formula	case	method	remark	stable charge state at the a-La$_2$O$_3$ VBM [e]	stable charge q with the Fermi energy at the amorphous La$_2$O$_3$ conduction-band edge [e]
an O vacancy with 2 N in place of 2 O beside it near the interface of amorphous La2O3 on amorphous SiO2	1.8 Å into the amorphous La2O3 from interface 1	HSE06 hybrid DFT	one site in one model; shallow levels aren't counted; involves a charge at which two N have bonded as N2 or its anion; the defect moves or rebonds away from this site; includes a wider rearrangement of the stack	6	-2